Crystal	Case	Functional	Remark	Result
dissociation of [Sr(NH3)(H2O)8]²⁺ into [Sr(NH3)(OH)(H2O)5]⁺, H⁺ and 2 H2O in water	-	PBE0-D3(BJ)/SMD//B3LYP-D4 with 12 explicit outer waters	the same calculation in ωB97M-V/SMD missed its lab check; the method's mean absolute error on like measurements is 2.2 log units	dissociation constant (pKa, 25 °C) 9.7
Cl-passivated Si(001)-(2×1) with rebonded SB step edges	reaction H2(g) + Cl* → H* + HCl(g) (exchange with a surface group; the two bonds swap partners) at a surface Si atom that is rebonded to a step, 4.73 nm² supercell	RPBE//r2SCAN+rVV10	not checked against measurements	binding energy before reaction (negative if bound) 0.13 eV; reaction energy after desorption of the gaseous product, relative to the separated reactants 0.53 eV; reaction energy from separated reactants to adsorbed products, before desorption 1.23 eV
a-Zr2Al2O7	reaction Al-O + NH3 → Al-NH2 + H-O of one molecule with one Al-O bond, for cleavage of one typical Al–O bond of length 1.78 Å, Al center bound to 5 O, departing O bound to 2 Al and 1 Zr, angles at O of 95° and 136° to the bond	rev-vdW-DF2 on r2SCAN+rVV10 geometries	barely checked against measurements; a learned potential made the glass; other bonds change too; probably about 0.2 eV too low, to judge by coupled cluster on molecules; the search is unsure in glasses with a metal; the attacked bond doesn't fully break	activation barrier ΔE‡ referenced to the molecule's most stable precursor state at the bond 0.99 eV
α-cristobalite SiO2(101) with 4.9 single silanols per nm²	surface O atom (bonded to H and Si, and to Al of the adsorbate; donating an H bond to O; 0.1 Å below the adsorbate-free surface's top heavy atom) beside intact adsorbed AlMeCl2, coverage 0.61 per nm²	r2SCAN on r2SCAN+rVV10 geometries	-	Bader atomic charge q(O) in the electronic ground state -1.55 e; QTAIM charge of O in the presence of the core hole, including the hole's charge -0.95 e
amorphous InGaZnO4 with 6.9 OH groups/nm²	F atom (bonded to Si, and to In of the surface) of intact adsorbed SiF4, at a coverage of 0.86/nm²	r2SCAN on r2SCAN+rVV10 geometries	one small patch, and a learned potential made the glass; the surface is metastable, as it has a lower form; a bond of the surface opens	Bader atomic charge q(F) in the electronic ground state -0.83 e; QTAIM charge of F in the presence of the core hole, including the hole's charge -0.06 e; ΔN_Bader of the adsorbate (core-hole state minus ground state, overestimates charge transfer) 0.18
reaction Mo(NH3)* → Mo* + NH3* on β-Mo2N(001)	-	non-spin-polarized r2SCAN+rVV10//rev-vdW-DF2 in VASP	the same calculation in rev-vdW-DF2 missed its lab check; these minima needn't be the lowest	forward barrier height from the neighboring reactant-side minimum to the saddle point 0.748 eV; E_a,rev from the local minimum directly following the TS 0.146 eV
bare Rh(111)	C atom (in C8H10O2Ru; bonded to O and Ru, and to Rh of the surface; one of 2 alike) of the adsorbed product of the step Ru(dmbd)(CO)3 → Ru(dmbd)(CO)2* + CO* (dmbd = 2,3-dimethylbutadiene), coverage 1.01 per nm²	r2SCAN on r2SCAN+rVV10 geometries	the product may have lower forms	Bader atomic charge q(C) in the electronic ground state 0.87 e; QTAIM charge of C in the presence of the core hole, including the hole's charge 0.20 e; ΔN_Bader of the adsorbate (core-hole state minus ground state, overestimates charge transfer) 1.00; initial-state C 1s CLS range over like atoms (max − min) 0.08 eV
dissociation of adsorbed CH3CH(CH3)NC(CH3)NC(CH3)CH3 into adsorbed CH3CH(CH3)NC(CH3)NC(CH2)CH3 and H on the Co/Si-terminated CoSi(100) surface	-	r2SCAN+rVV10//rev-vdW-DF2	not checked against measurements; the slab's lower magnetic state isn't used	reaction energy with each species adsorbed separately -0.38 eV